clean GaN(10-10), Ga atom (in CH3Ga; bonded to C, and to 2 N and Ga of the surface) of reacted GaMe3 (split into CH3Ga (on Ga and N) and 2 × CH3 (on Ga)), at a coverage of 1.01/nm²; HSE06 ΔSCF on r2SCAN+rVV10 geometries (remark: not checked against measurements; other products may be lower); Ga 2p3/2 CLS (ref. Ga bound to 3 C in GaMe3 gas) 0.00 eV
clean In0.5Ga0.5As(110), Ga atom (in C2H6Ga; bonded to 2 C, and to As of the surface) of reacted GaMe3 (split into C2H6Ga (on As) and CH3 (on Ga)), at a coverage of 0.69/nm²; r2SCAN ΔSCF on r2SCAN+rVV10 geometries (remark: its lab check passed, but had no case like this; the alloy is an ordered stand-in; other products may be lower); Ga 2p3/2 relative binding energy (substrate line set to zero) 0.49 eV; initial-state Ga 2p3/2 chemical shift referenced to the substrate signal -0.12 eV; ΔBE_final(Ga 2p3/2) vs. substrate peak 0.61 eV
hydroxylated β-Ga2O3(010) (5.8 terminal OH/nm², 5.8 bridging OH/nm²), Ga atom (in C4H10GaO3; bonded to 2 C, and to 2 O of the surface) of the adsorbed product of the step O-GaEt2* + O3 → O-GaEt(CH2CH2-OOOH)* (earlier: GaEt3 binds at O-H and loses Et as C2H6), at a coverage of 0.73/nm²; r2SCAN ΔSCF on r2SCAN+rVV10 geometries (remark: not checked against measurements; the product may have lower forms); ΔEB(Ga 2p3/2) referenced to Ga bonded to 3 C in gas-phase Ga(C2H5)3 -0.72 eV; initial-state part of the Ga 2p3/2 shift (relative to Ga bonded to 3 C in gaseous GaEt3) 0.12 eV; final-state (screening) part of the Ga 2p3/2 shift (relative to Ga bonded to 3 C in gaseous GaEt3) -0.84 eV
bare GaAs(110), surface Ga atom (bonded to 3 As, and to O of the adsorbate; 0.2 Å below the adsorbate-free surface's top heavy atom) beside the adsorbed product of the step H2O → OH* + H* (H2O dissociates at a bond to H), coverage 0.74 per nm²; r2SCAN ΔSCF on r2SCAN+rVV10 geometries (remark: its lab check passed, but had no case like this; the product may have lower forms); Ga 2p3/2 relative binding energy (substrate line set to zero) -0.22 eV; initial-state Ga 2p3/2 chemical shift referenced to the substrate signal -0.74 eV; ΔBE_final(Ga 2p3/2) vs. substrate peak 0.52 eV